Calculated properties

According to DFT-HSE06, CaAl₃Au₄ [P4/mmm] (on the lattice of CaMg3Au4) has a calculated E_gap of 0.00 eV.

According to GW (G0W0 from r2SCAN), InAlB₂As₄ [Pmm2] (on the lattice of InAlB2P4) has a calculated E_gap of 0.58 eV.

According to DFT-PBEsol, CsKGa₂S₄ [I422] has a calculated E_gap of 2.69 eV.

According to DFT-HSE06, Nb₂CuC [P6₃/mmc] has a calculated E_gap of 0.00 eV.